Calculated properties

SmNi₄Sn₂ intermetallic (I4/mcm), (100)-oriented surface / r2SCAN (remark: on (100), C next to Sm, H to Ni and Sm) / barrier to splitting adsorbed CH4 in r2SCAN 0.88 eV / barrier to splitting gaseous CH4 in r2SCAN 0.662 eV / transition-state energy for splitting CH4 in r2SCAN 0.66 eV
zirconium aluminum carbide (ZrAl₈C₇) (R3̄m), (0001)-oriented surface / r2SCAN (remark: on the second side of (0001), C next to Al, H to Al and C) / barrier to splitting adsorbed CH4 in r2SCAN 1.35 eV / barrier to splitting gaseous CH4 in r2SCAN 1.288 eV / transition-state energy for splitting CH4 in r2SCAN 1.29 eV
Ag1 In1 Po4 Zn2(110) (I4̄2m) / r2SCAN (remark: on the ZnPo side of (110), C next to Zn, H to Po and Zn) / barrier to splitting adsorbed CH4 in r2SCAN 2.09 eV / barrier to splitting gaseous CH4 in r2SCAN 2.014 eV / transition-state energy for splitting CH4 in r2SCAN 2.01 eV
Ag2 Hg1 Se3 Si1 Te1(010) (Cm) / r2SCAN (remark: on (010), C next to Ag, H to Ag and Se) / barrier to splitting adsorbed CH4 in r2SCAN 1.97 eV / barrier to splitting gaseous CH4 in r2SCAN 1.847 eV / transition-state energy for splitting CH4 in r2SCAN 1.85 eV
MgHg2Te3 (Cc), (010) surface / r2SCAN (remark: on (010), C next to Mg, H to Te) / barrier to splitting adsorbed CH4 in r2SCAN 2.22 eV / barrier to splitting gaseous CH4 in r2SCAN 2.08 eV / energy of CH4's fragments side by side in r2SCAN 1.79 eV / transition-state energy for splitting CH4 in r2SCAN 2.08 eV
SmZn₂Ga₂ intermetallic (I4/mmm), (103)-oriented surface / r2SCAN (remark: on (103), C next to Sm, H to Ga and Sm) / barrier to splitting adsorbed CH4 in r2SCAN 1.58 eV / barrier to splitting gaseous CH4 in r2SCAN 1.419 eV / transition-state energy for splitting CH4 in r2SCAN 1.42 eV
Ge1 Pb2 Se2 Te1(112̄0) (P3m1) / r2SCAN (remark: on (11−20), C next to Pb, H to Ge) / barrier to splitting adsorbed CH4 in r2SCAN 2.31 eV / barrier to splitting gaseous CH4 in r2SCAN 2.212 eV / energy of CH4's fragments side by side in r2SCAN 1.56 eV / transition-state energy for splitting CH4 in r2SCAN 2.21 eV
hafnium arsenide (HfAs₂) (Pnma), (210)-oriented surface / r2SCAN (remark: on (210), C next to Hf, H to As and Hf) / barrier to splitting adsorbed CH4 in r2SCAN 1.09 eV / barrier to splitting gaseous CH4 in r2SCAN 0.804 eV / transition-state energy for splitting CH4 in r2SCAN 0.80 eV
AgAlTe2 (I-42d), (110) surface / r2SCAN (remark: on (110), C next to Al, H to Al and Te) / barrier to splitting adsorbed CH4 in r2SCAN 1.54 eV / barrier to splitting gaseous CH4 in r2SCAN 1.459 eV / transition-state energy for splitting CH4 in r2SCAN 1.46 eV
TbSe2 (P21/c), (100) surface / r2SCAN (remark: on (100), C next to Tb, H to Se) / barrier to splitting adsorbed CH4 in r2SCAN 2.37 eV / barrier to splitting gaseous CH4 in r2SCAN 2.279 eV / transition-state energy for splitting CH4 in r2SCAN 2.28 eV
barium gallium oxide (Ba₆Ga₇O₁₆) (I4̄3d), (100)-oriented surface / r2SCAN (remark: on the BaO2 side of (100), C next to Ba, H to Ba and O) / barrier to splitting adsorbed CH4 in r2SCAN 0.92 eV / barrier to splitting gaseous CH4 in r2SCAN 0.698 eV / transition-state energy for splitting CH4 in r2SCAN 0.70 eV
strontium rhodium boride (SrRh₆B₄) (P6/mmm), (101̄0)-oriented surface / r2SCAN (remark: on the SrRh2 side of (10−10), next to Rh) / barrier to splitting adsorbed CH4 in r2SCAN 0.24 eV / barrier to splitting gaseous CH4 in r2SCAN 0.061 eV / energy of CH4's fragments side by side in r2SCAN -1.00 eV / transition-state energy for splitting CH4 in r2SCAN 0.06 eV
Mn₃Ni₅ intermetallic (Cmmm), (221)-oriented surface / r2SCAN (remark: on (221), C next to Mn, H to Mn and Ni) / barrier to splitting adsorbed CH4 in r2SCAN 1.03 eV / barrier to splitting gaseous CH4 in r2SCAN 0.958 eV / transition-state energy for splitting CH4 in r2SCAN 0.96 eV
hafnium nickel germanide (Hf₂NiGe) (P2₁/m), (101̄)-oriented surface / r2SCAN (remark: on (10−1), C next to Hf, H to Hf and Ni) / barrier to splitting adsorbed CH4 in r2SCAN 0.73 eV / barrier to splitting gaseous CH4 in r2SCAN 0.517 eV / energy of CH4's fragments side by side in r2SCAN -0.57 eV / transition-state energy for splitting CH4 in r2SCAN 0.52 eV
SmPtGa₄ intermetallic (Cmcm), (112)-oriented surface / r2SCAN (remark: on (112), next to Pt) / barrier to splitting adsorbed CH4 in r2SCAN 1.49 eV / barrier to splitting gaseous CH4 in r2SCAN 1.254 eV / transition-state energy for splitting CH4 in r2SCAN 1.25 eV
gadolinium niobium oxide (GdNbO₄) (C2/c), (010)-oriented surface / r2SCAN (remark: on (010), C next to Gd, H to O) / barrier to splitting adsorbed CH4 in r2SCAN 2.11 eV / barrier to splitting gaseous CH4 in r2SCAN 1.992 eV / energy of CH4's fragments side by side in r2SCAN 1.98 eV / transition-state energy for splitting CH4 in r2SCAN 1.99 eV